Task: estimate the PBEsol result for ordered Ge0.5Si2.5N4 (space group R-3m, No. 166) (-3% equibiaxial strain in (0001), other strain components zero).
Answer: static k value 12.2

Task: estimate the LAK result for Ni3PdGe2Si2 (space group Pm, No. 6).
Answer: electronic density of states near the Fermi level (within about 0.2 eV) 0.259 states/eV per atom

Q: What does PET-OMAD-S (machine-learned potential) give for KLaBi (space group I4/mmm) (+2.25% shear strain between [001] and [100])?
A: The energy difference ΔE with respect to the unstrained lattice is 0.484 meV atom⁻¹ and the shear stress τ is 0.176 GPa.

Q: What does r²SCAN give for ordered Si0.5Ge0.5 (space group C2/m, No. 12)?
A: The polycrystalline shear wave velocity is 4.015 km s⁻¹ and the Debye temperature (elastic) is 475.7 K.